First-principles data

Crystal & Space group & Functional & Remark & net magnetization [μB/atom] \\
\hline
Sm3O3(PO4) & C2/m & r²SCAN & 4f moments left out & 0.0 \\
HfTaC2 & R-3m & r²SCAN & - & 0.0 \\
CaCu7O8 & P42/m & r²SCAN+U & - & 0.1 \\
InGeSe3 & P-31m & r²SCAN+rVV10 & - & 0.0 \\
Sb5Te11 & R-3m & rev-vdW-DF2 & - & 0.0 \\
Ni2(PO4)F & C2/c & r²SCAN+U & - & 0.0 \\
SnMo2O8 & C2 & vdW-DF3-opt2 & - & 0.0 \\
RbNbTe2 & P63/mmc & r²SCAN+rVV10 & - & 0.0 \\
LaCu2Be2C & I4/mmm & r²SCAN & - & 0.0 \\
Li2HfPd2Ag & P4/mmm & r²SCAN & - & 0.0 \\
La3Ti2Ge2Si2N11 & Pba2 & r²SCAN & - & 0.0 \\
Hf2MoO6 & Pbcn & r²SCAN+U & the magnetic order is undecided & 0.2 \\